Computed values

- OH-terminated amorphous SiO₂ (4.1 OH nm⁻²), reaction O-[C5H13O2Si]* + MoOCl4 → O-MoOCl3* + [C5H13O2Si]Cl at a full inhibitor layer of trimethoxy(propyl)silane (bound by Si(nPr)(OMe)3 + H* → SiC5H13O2* + CH4O; 2.8 per nm²), cell footprint 1.45 nm², gas pressure set to 10 Pa: transition-state theory on HSE06-D3(BJ)//r²SCAN+rVV10 (remark: not checked against measurements; one patch of a glass that a learned potential made; the slab has a lower form; with estimated vibrations) Arrhenius activation energy of the reaction from the adsorbed state at 400 °C 1.96 eV, log10 of the forward rate constant from the adsorbed state (s⁻¹) at 400 °C -2.9, log10 of the backward rate constant (s⁻¹) at 400 °C 2.0, log10 of the reactive uptake coefficient at 400 °C -16.0
- GaN, interstitial Fe atom, charge +1, spin 3/2, about C3v symmetry, nucleus: N with 4 Ga at 1.95 to 2.00 Å, 2.47 Å from the atom with the most spin, mean of 3 alike: r²SCAN on HSE06 geometries (remark: in a test radical the isotropic part was over 25% off the all-electron value) isotropic ¹⁴N hfcc 5.93 MHz, dipolar hyperfine coupling T of ¹⁴N (A∥ = A_iso + 2T) 0.82 MHz
- reaction Sc(CH3NC(CH3)NCH2)(Me-amd)2* → Sc(Me-amd)2* + CH3NC(CH3)NCH2* on Al/Sc-terminated Al3Sc(111), Me-amd: N,N'-dimethylacetamidinate: r²SCAN+rVV10//rev-vdW-DF2 (remark: the same calculation in rev-vdW-DF2 missed its lab check; the barrier may be too low, as DFT didn't follow the whole path) activation energy from the adsorbed reactant 0.55 eV
- corundum (Al₂O₃), interstitial H atom adjacent to a F-on-O substitution, lowest-energy structure taken separately for each charge: HSE06 (remark: not checked against measurements) (-2/0) charge transition level above the VBM 7.75 eV, ∂(ε(0/-2) − E_VBM)/∂P 29 meV/GPa, ∂(E_CBM − ε(0/-2))/∂P 22 meV/GPa
- 4H-CSi, B-on-C substitution, lowest-energy structure taken separately for each charge: HSE06 (remark: not checked against measurements) ε(+1/0) − E_VBM at ΔV/V = -1.5% (hydrostatic) 0.180 eV, ε(+1/0) − E_VBM at ΔV/V = +1.5% (hydrostatic) 0.175 eV, defect level E(+1/0) − E_v, (001) biaxial strain of -2% 0.190 eV, thermodynamic transition level (+1/0) relative to the valence band maximum, uniaxial stress along [100] giving -1% strain, energetically preferred orientation 0.068 eV, thermodynamic transition level (+1/0) relative to the valence band maximum, uniaxial stress along [100] giving +1% strain, energetically preferred orientation 0.083 eV
- gaseous CBrI, name: bromoiodomethylene: B2GP-PLYP-D3(BJ)//ωB97X-D3(BJ) singlet-to-triplet electronic energy change 0.45 eV
- cubic AsB (#216), O-on-As substitution: HSE06 (remark: this method missed its lab check) highest thermodynamically stable charge state 1 e, minimum stable charge q_min -1 e
- HF-mediated Si–O bond hydrolysis in Si(OH)₃–OSi(OH)₃ (SiO₂ cluster model) in water, 3 added explicit waters, c(etchant) = 1 mol/L, along the associative path: r²SCAN-D4/SMD//B3LYP-D4 (remark: this method missed its lab check) free energy of activation ΔG_act (25 °C, max. rise from reactants or any prior minimum) 71.5 kJ mol⁻¹, log10 of the Eyring rate constant per bond (s⁻¹) at 25 °C and 1 M etchant 0.3
- OH-terminated monoclinic HfO₂(001) (7.6 bridging OH nm⁻²), band of the Hf-Cl stretch of Cl bonded to Hf (2 modes per cell) at the reacting site after the step O-H* + HfCl4 → O-HfCl3* + HCl, computational cell 1.1 nm² in area: rev-vdW-DF2 (remark: not checked against measurements; the product may have lower forms) infrared intensity I_⊥ (per cell, field perpendicular to the surface plane) 22 km/mol
- CH₃CH₂OH* dissociation to CH₃CHOH* + H* on Br/Mo(110) with 5.3 Br atoms/nm², slab area 1.12 × 10⁻¹⁴ cm² per cell: r²SCAN+rVV10//rev-vdW-DF2 (remark: the same calculation in rev-vdW-DF2 missed its lab check on clean surfaces' barriers; the barrier may be too high, as the path starts above the reactants' lowest state; the layer rearranges into a higher form than its reference, and a lower one may exist) coverage-induced shift of the transition-state energy from its clean-surface value, both relative to the gas phase 0.46 eV
- MoOCl + Cl channel of gas-phase MoOCl₂ dissociation: CCSD(T)//ωB97X-D3(BJ) (remark: not checked against measurements; some of this molecule's thresholds have a large triples correction) BDE at 0 K 4.35 eV
- (Lu, Nb)-codoped t-ZrO₂ (P42/nmc) with dopants on 12.5% and 12.5% of cation sites, respectively, unstressed, disorder represented by a single Zr₂₄Lu₄Nb₄O₆₄ quasirandom cell: r²SCAN+rVV10 (remark: not checked against measurements) theoretical electronic band gap (counting any defect levels) 3.54 eV
- diamond cubic Si (Fd-3m), Cr on Si's site, charge -1, spin 3/2, about C3v symmetry, nucleus: Si with 4 Si at 2.32 to 2.36 Å, 3.8 Å from the atom with the most spin, mean of 3 alike: r²SCAN on HSE06 geometries Voronoi spin population of the atom 0.001 electrons
- Hf (#194), Ru diffusing interstitially: r²SCAN (remark: not checked against measurements; a lower path may be missing; activation energies built on it missed their lab check) activation energy for migration in the [001] direction 0.24 eV, migration energy for three-dimensional diffusion 0.32 eV
- gas-phase reaction RuCpH(CO)2 → RuCpH(CO) + CO: PBE0-D3(BJ) (remark: this method missed its lab check) bond dissociation energy at 298 K (as an enthalpy) 257.6 kJ mol⁻¹, reaction entropy at 298 K and 1 bar 164 J/(mol K)
- gas-phase ion-pair formation e⁻ + ZrF4(NCMe) → ZrF3(NCMe)⁺ + F⁻ + e⁻, NCMe: acetonitrile: r²SCAN-D4//ωB97X-D3(BJ) (remark: not checked against measurements) minimum energy thermochemically required for the reaction at 0 K 8.94 eV